1. crystalline Ta/ZrO2, with 4.5 O/nm² at the interface: DFT (r2SCAN) (remark: a learned potential made the glass) separated-electrode WF 4.623 eV, work of separation with slabs frozen at the interface geometry 3.678 J/m²
2. W3Tl/ZrO2: DFT (r2SCAN) (remark: a learned potential made the glass) separated-electrode WF 4.254 eV, work of separation with slabs frozen at the interface geometry 0.959 J/m²
3. crystalline Be on amorphous ZrO2 with 2 O/nm² between them: DFT (r2SCAN) (remark: a learned potential made the glass) separated-electrode WF 4.237 eV, work of separation with slabs frozen at the interface geometry 2.683 J/m²
4. crystalline TaN on amorphous HfO2: DFT (r2SCAN) (remark: a learned potential made the glass) separated-electrode WF 5.012 eV, work of separation with slabs frozen at the interface geometry 1.238 J/m²
5. NbOs on amorphous Al2O3: DFT (r2SCAN) (remark: a learned potential made the glass) separated-electrode WF 3.866 eV, work of separation with slabs frozen at the interface geometry 2.633 J/m²
6. crystalline Zr3Nb/ZrO2, with 7 O/nm² at the interface: DFT (r2SCAN) (remark: a learned potential made the glass) separated-electrode WF 3.836 eV, work of separation with slabs frozen at the interface geometry 3.199 J/m²
7. Sc3La/Al2O3: DFT (r2SCAN) (remark: a learned potential made the glass) separated-electrode WF 2.912 eV, work of separation with slabs frozen at the interface geometry 3.922 J/m²
8. largely disordered La3Lu/ZrO2, with 4.5 O/nm² at the interface: DFT (r2SCAN) (remark: a learned potential made the glass) separated-electrode WF 2.870 eV
9. AgAl/ZrO2: DFT (r2SCAN) (remark: a learned potential made the glass) separated-electrode WF 4.187 eV, work of separation with slabs frozen at the interface geometry 1.741 J/m²
10. Pb/HfSiO4: DFT (r2SCAN) (remark: a learned potential made the glass) separated-electrode WF 3.856 eV, work of separation with slabs frozen at the interface geometry 0.161 J/m²
11. Cd3Mn/Al2O3: DFT (r2SCAN) (remark: a learned potential made the glass) separated-electrode WF 3.915 eV, work of separation with slabs frozen at the interface geometry 0.653 J/m²
12. largely disordered Ni3Ca/HfO2: DFT (r2SCAN) (remark: a learned potential made the glass) separated-electrode WF 2.928 eV, work of separation with slabs frozen at the interface geometry 3.425 J/m²
13. CuTa on amorphous Al2O3: DFT (r2SCAN) (remark: a learned potential made the glass) separated-electrode WF 4.080 eV, work of separation with slabs frozen at the interface geometry 1.564 J/m²
14. crystalline PtW/Al2O3, with 2 O/nm² at the interface: DFT (r2SCAN) (remark: a learned potential made the glass) separated-electrode WF 5.469 eV, work of separation with slabs frozen at the interface geometry 2.181 J/m²
15. IrSn on amorphous ZrO2: DFT (r2SCAN) (remark: a learned potential made the glass) separated-electrode WF 4.406 eV, work of separation with slabs frozen at the interface geometry 0.418 J/m²
16. crystalline Zr3MoN4 on amorphous HfSiO4 with 7 O/nm² between them: DFT (r2SCAN) (remark: a learned potential made the glass) separated-electrode WF 4.287 eV
17. crystalline Ag3Ta/ZrO2, with 7 O/nm² at the interface: DFT (r2SCAN) (remark: a learned potential made the glass) separated-electrode WF 5.877 eV, work of separation with slabs frozen at the interface geometry 4.724 J/m²
18. crystalline Ti3Rh/HfO2, with 4.5 O/nm² at the interface: DFT (r2SCAN) (remark: a learned potential made the glass) separated-electrode WF 4.250 eV, work of separation with slabs frozen at the interface geometry 4.411 J/m²
19. crystalline HfWN2/ZrO2: DFT (r2SCAN) (remark: a learned potential made the glass) separated-electrode WF 4.429 eV, work of separation with slabs frozen at the interface geometry 1.526 J/m²
20. crystalline Cr/Al2O3, with 4.5 O/nm² at the interface: DFT (r2SCAN) (remark: a learned potential made the glass) separated-electrode WF 5.142 eV, work of separation with slabs frozen at the interface geometry 2.144 J/m²
21. crystalline NbTa/HfO2, with 7 O/nm² at the interface: DFT (r2SCAN) (remark: a learned potential made the glass) separated-electrode WF 4.962 eV, work of separation with slabs frozen at the interface geometry 2.336 J/m²
22. Cd3Al/ZrO2: DFT (r2SCAN) (remark: a learned potential made the glass) separated-electrode WF 4.019 eV, work of separation with slabs frozen at the interface geometry 1.152 J/m²
23. Ta3Al/Al2O3: DFT (r2SCAN) (remark: a learned potential made the glass) separated-electrode WF 4.071 eV, work of separation with slabs frozen at the interface geometry 2.371 J/m²
24. Re3Ta/Al2O3: DFT (r2SCAN) (remark: a learned potential made the glass) separated-electrode WF 4.120 eV, work of separation with slabs frozen at the interface geometry 2.766 J/m²
25. crystalline Pt3Ag/Al2O3, with 2 O/nm² at the interface: DFT (r2SCAN) (remark: a learned potential made the glass) separated-electrode WF 5.682 eV, work of separation with slabs frozen at the interface geometry 1.375 J/m²
26. BaCo on amorphous ZrO2: DFT (r2SCAN) (remark: a learned potential made the glass) separated-electrode WF 2.320 eV, work of separation with slabs frozen at the interface geometry 2.504 J/m²
27. Zn3Sb/Al2O3: DFT (r2SCAN) (remark: a learned potential made the glass) separated-electrode WF 4.244 eV, work of separation with slabs frozen at the interface geometry 0.770 J/m²
28. Lu3Si/HfO2: DFT (r2SCAN) (remark: a learned potential made the glass) separated-electrode WF 3.142 eV, work of separation with slabs frozen at the interface geometry 3.915 J/m²
29. crystalline TiC/HfSiO4, with 2 O/nm² at the interface: DFT (r2SCAN) (remark: a learned potential made the glass) separated-electrode WF 4.587 eV, work of separation with slabs frozen at the interface geometry 2.584 J/m²
30. IrSc/Al2O3: DFT (r2SCAN) (remark: a learned potential made the glass) separated-electrode WF 2.998 eV, work of separation with slabs frozen at the interface geometry 3.156 J/m²
31. crystalline Mo3VC4 on amorphous HfO2: DFT (r2SCAN) (remark: a learned potential made the glass) separated-electrode WF 4.146 eV, work of separation with slabs frozen at the interface geometry 1.268 J/m²
32. Cd3Pd/ZrO2: DFT (r2SCAN) (remark: a learned potential made the glass) separated-electrode WF 3.876 eV, work of separation with slabs frozen at the interface geometry 0.639 J/m²